Calculated properties

Crystal	Symmetry	System	Theory	Result
CuAuTe₂Se₂	P2/c, #13	197Au Mössbauer spectrum	r²SCAN	Mössbauer quadrupole splitting of gold 2.33 mm/s; main component V_zz of the EFG tensor at Au 21.7 ×10²¹ V/m²; EFG asymmetry (Au) 0.30
AuInSe₂	P4₂/m, #84	197Au Mössbauer spectrum	r2SCAN+rVV10	Mössbauer quadrupole splitting of gold -5.60 mm/s; main component V_zz of the EFG tensor at Au -52.7 ×10²¹ V/m²; EFG asymmetry (Au) 0.11
Sc₈IrZn₂	C2/m, #12	193Ir Mössbauer spectrum	r²SCAN	Mössbauer quadrupole splitting of iridium -3.05 mm/s; main component V_zz of the EFG tensor at Ir -19.6 ×10²¹ V/m²; EFG asymmetry (Ir) 0.26
Pd₈Au₂B	Imm2, #44	197Au Mössbauer spectrum	r²SCAN	Mössbauer quadrupole splitting of gold 0.16 mm/s; main component V_zz of the EFG tensor at Au 1.50 ×10²¹ V/m²; EFG asymmetry (Au) 0.34
CaIrIn4	Cmcm	193Ir Mössbauer spectrum	r²SCAN	Mössbauer quadrupole splitting of iridium -1.18 mm/s; main component V_zz of the EFG tensor at Ir -6.74 ×10²¹ V/m²; EFG asymmetry (Ir) 0.92
VCuAu	P4/nmm, #129	197Au Mössbauer spectrum	r²SCAN	Mössbauer quadrupole splitting of gold -0.19 mm/s
CaAuZn3	Cmcm	197Au Mössbauer spectrum	r²SCAN	Mössbauer quadrupole splitting of gold -1.27 mm/s; main component V_zz of the EFG tensor at Au -11.8 ×10²¹ V/m²; EFG asymmetry (Au) 0.28
La₃IrIn₃Sn₂	P6̄2m, #189	193Ir Mössbauer spectrum	r²SCAN	Mössbauer quadrupole splitting of iridium 1.08 mm/s; main component V_zz of the EFG tensor at Ir 7.00 ×10²¹ V/m²; EFG asymmetry (Ir) 0.00
BaRuIrGe₂	I4̄m2, #119	193Ir Mössbauer spectrum	r²SCAN	Mössbauer quadrupole splitting of iridium 2.70 mm/s; main component V_zz of the EFG tensor at Ir 17.5 ×10²¹ V/m²; EFG asymmetry (Ir) 0.00
CuAuNb₂S₄	P3̄m1, #164	197Au Mössbauer spectrum	r²SCAN	Mössbauer quadrupole splitting of gold -4.31 mm/s; main component V_zz of the EFG tensor at Au -40.7 ×10²¹ V/m²; EFG asymmetry (Au) 0.00
Ba₂AuIn₂	Amm2, #38	197Au Mössbauer spectrum	r²SCAN	Mössbauer quadrupole splitting of gold 3.91 mm/s; main component V_zz of the EFG tensor at Au 36.3 ×10²¹ V/m²; EFG asymmetry (Au) 0.30
Sr3Pd2Au	Cmmm	197Au Mössbauer spectrum	r²SCAN	Mössbauer quadrupole splitting of gold -0.16 mm/s; main component V_zz of the EFG tensor at Au -1.38 ×10²¹ V/m²; EFG asymmetry (Au) 0.73